Relaxed structures from a DFT study of gaseous Ti(OMe)3(OSiMe3); name: trimethoxo(trimethylsiloxo)titanium

They can include metastable forms and fragments. An ion may have rearranged or come apart. Learned potentials proposed many of the starting structures.

The neutral form of Ti(OMe)3(OSiMe3) (6 C, 18 H, 4 O, 1 Si and 1 Ti atoms, singlet), relaxed in ωB97X-D3(BJ):
30
pbc="F F F"
Ti -0.31 -0.852 -0.758
C -0.235 -1.404 -3.711
O -0.407 -0.654 -2.535
H -0.013 -2.461 -3.479
H 0.597 -0.991 -4.305
H -1.153 -1.364 -4.322
C -0.48 -3.607 0.443
O 0.008 -2.571 -0.371
H -1.441 -3.325 0.91
H 0.246 -3.838 1.241
H -0.637 -4.518 -0.16
C -3.074 0.265 -0.398
O -1.885 -0.394 -0.04
H -3.946 -0.331 -0.077
H -3.125 1.251 0.095
H -3.131 0.414 -1.491
C 1.702 0.606 2.669
Si 1.273 1.399 1.032
C -0.264 2.447 1.221
C 2.697 2.439 0.42
O 0.98 0.211 -0.071
H 0.869 -0.02 3.029
H 1.912 1.367 3.438
H 2.592 -0.036 2.572
H -1.102 1.841 1.6
H -0.094 3.277 1.926
H -0.567 2.881 0.254
H 2.455 2.901 -0.551
H 2.934 3.245 1.133
H 3.601 1.824 0.287

The cation of Ti(OMe)3(OSiMe3) (6 C, 18 H, 4 O, 1 Si and 1 Ti atoms, charge +1, doublet), relaxed in ωB97X-D3(BJ):
30
pbc="F F F"
Ti -0.196 -0.761 -0.831
C -0.116 -0.796 -3.95
O 0.072 -0.877 -2.552
H -0.339 -1.797 -4.35
H 0.804 -0.417 -4.419
H -0.952 -0.117 -4.181
C -0.393 -3.756 -0.278
O -0.386 -2.349 -0.109
H -1.386 -4.15 -0.01
H 0.364 -4.205 0.383
H -0.166 -4.017 -1.323
C -2.982 0.079 -0.043
O -1.626 0.23 -0.43
H -3.146 -0.908 0.418
H -3.246 0.863 0.686
H -3.636 0.182 -0.923
C 0.321 0.631 2.744
Si 1.382 1.069 1.305
C 0.283 2.819 0.546
C 3.028 1.826 1.619
O 1.247 0.173 0.009
H -0.715 0.43 2.433
H 0.329 1.416 3.515
H 0.726 -0.294 3.192
H -0.638 2.29 0.267
H 0.285 3.418 1.465
H 0.942 3.143 -0.266
H 3.491 2.193 0.692
H 2.968 2.642 2.355
H 3.681 1.038 2.035

The anion of Ti(OMe)3(OSiMe3) (6 C, 18 H, 4 O, 1 Si and 1 Ti atoms, charge -1, doublet), relaxed in ωB97X-D3(BJ):
30
pbc="F F F"
Ti -0.741 -0.488 0.99
C 1.102 1.087 2.594
O -0.005 1.116 1.752
H 1.057 1.901 3.35
H 1.191 0.131 3.159
H 2.055 1.218 2.035
C -2.408 1.439 -0.525
O -2.148 0.122 -0.16
H -2.189 1.617 -1.602
H -3.478 1.699 -0.372
H -1.804 2.166 0.057
C -2.163 -0.936 3.54
O -1.388 -1.446 2.503
H -1.874 0.102 3.811
H -3.244 -0.916 3.284
H -2.06 -1.555 4.457
C 2.719 -1.554 -2.075
Si 1.109 -0.703 -1.581
C 1.44 1.148 -1.518
C -0.159 -1.02 -2.933
O 0.596 -1.267 -0.159
H 2.575 -2.645 -2.142
H 3.084 -1.195 -3.053
H 3.504 -1.363 -1.324
H 2.197 1.38 -0.751
H 1.797 1.53 -2.49
H 0.523 1.694 -1.242
H 0.142 -0.574 -3.897
H -1.124 -0.587 -2.624
H -0.308 -2.102 -3.083

The neutral form of Ti(OMe)2(OSiMe3) (5 C, 15 H, 3 O, 1 Si and 1 Ti atoms, doublet), relaxed in ωB97X-D3(BJ):
25
pbc="F F F"
Ti -1.336 0.32 0.732
C -3.159 -0.045 3.327
O -2.359 0.123 2.196
H -4.141 -0.466 3.05
H -2.677 -0.729 4.048
H -3.329 0.924 3.829
C -2.341 1.862 -1.872
O -1.896 1.202 -0.725
H -1.6 1.766 -2.686
H -3.298 1.435 -2.221
H -2.496 2.935 -1.667
C 2.057 -2.432 -0.397
Si 1.66 -0.61 -0.289
C 1.279 0.066 -1.993
C 3.096 0.322 0.457
O 0.336 -0.408 0.67
H 2.942 -2.61 -1.029
H 2.264 -2.847 0.603
H 1.214 -2.995 -0.827
H 0.412 -0.451 -2.436
H 2.135 -0.06 -2.676
H 1.039 1.141 -1.942
H 4.006 0.208 -0.156
H 2.872 1.398 0.533
H 3.321 -0.049 1.47

The cation of Ti(OMe)2(OSiMe3) (5 C, 15 H, 3 O, 1 Si and 1 Ti atoms, charge +1, singlet), relaxed in ωB97X-D3(BJ):
25
pbc="F F F"
Ti -0.823 1.172 1.042
C -3.005 -0.277 2.743
O -2.112 0.57 2.026
H -3.226 0.192 3.712
H -3.934 -0.385 2.165
H -2.536 -1.259 2.899
C -1.915 2.583 -1.528
O -1.268 2.056 -0.375
H -1.522 2.073 -2.42
H -3.001 2.427 -1.446
H -1.696 3.659 -1.589
C 1.268 -2.55 -0.002
Si 1.561 -0.744 -0.277
C 1.062 -0.177 -1.975
C 3.258 -0.185 0.206
O 0.481 0.077 0.794
H 1.925 -3.141 -0.661
H 1.49 -2.838 1.037
H 0.228 -2.833 -0.229
H 0.021 -0.456 -2.204
H 1.704 -0.65 -2.736
H 1.169 0.914 -2.083
H 4.008 -0.675 -0.436
H 3.38 0.903 0.088
H 3.487 -0.453 1.249

The anion of Ti(OMe)2(OSiMe3) (5 C, 15 H, 3 O, 1 Si and 1 Ti atoms, charge -1, singlet), relaxed in ωB97X-D3(BJ):
25
pbc="F F F"
Ti -0.389 -1.31 -0.806
C -2.6 -3.444 -1.742
O -1.707 -2.539 -1.222
H -2.167 -4.465 -1.803
H -3.519 -3.518 -1.12
H -2.927 -3.166 -2.767
C 1.931 -0.407 -2.839
O 0.989 -0.803 -1.921
H 2.468 0.508 -2.507
H 1.477 -0.176 -3.827
H 2.7 -1.192 -3.007
C 1.42 1.76 0.382
Si 0.09 0.979 1.461
C -1.32 2.22 1.621
C 0.824 0.749 3.185
O -0.427 -0.429 0.883
H 1.787 2.708 0.812
H 1.024 1.956 -0.627
H 2.272 1.07 0.268
H -2.115 1.82 2.272
H -1.764 2.418 0.632
H -0.973 3.178 2.046
H 0.073 0.321 3.87
H 1.679 0.054 3.146
H 1.174 1.706 3.61
